Calculations on a Zn atom (bonded to 5 O at 2.01 to 2.23 Å) in amorphous-phase InGaZnO₄ (undefected host, quenched structure no. 5) with HSE06 on r2SCAN geometries (remark: such values missed their lab check; a learned potential made the glass) yield a quadrupole coupling C_Q of ⁶⁷Zn of 18.0 MHz.

With r2SCAN-D4/SMD//B3LYP-D4, we obtain for aqueous Si-F bond breaking on post-halogen-etch Si (Si(SiH₃)₃-F cluster) with H₃PO₄ as the attacking species (explicit solvation by 3 further H2O, 1 mol dm⁻³ etchant, by an associative mechanism) (remark: this method missed its lab check; the change with temperature is unreliable) a log10 of the Eyring rate per bond in s⁻¹ (80 °C, 1 mol/L of etchant) of 1.7 and a log10 of the Eyring rate per bond in s⁻¹ (160 °C, 1 mol/L of etchant) of 1.8.

Calculations on interstitial O in amorphous In-Ga-O with an In/Ga atomic ratio of 2/1 (peroxo site, q = 0 geometry: d(O–Ga) = 2.07 Å, d(O–In) = 2.31 and 2.55 Å, d(O′–In) = 2.14 and 2.19 Å) with HSE06 (relaxed in HSE06) (remark: a learned potential made the glass; not checked against measurements, and a related check on crystals missed; one site in one model) yield an effective correlation energy U of -1.19 eV.

With r²SCAN, we obtain for O_i point defect near the interface of a-Al₂O₃ on a-InGaZnO₄ (1.5 Å from interface 1 in a-InGaZnO₄, bonded to 1 O for q = +2 and to 1 Al + 1 Ga for q = -2) (remark: one site in one model; the glass itself may hold the carrier; includes a wider rearrangement of the stack; the defect moves or rebonds away from this site; not converged with the cell's size; its depth differs with its charge; the same calculation in HSE06 missed its lab check) a transition level above valence band of amorphous InGaZnO4 (+1/-2) of 0.39 eV.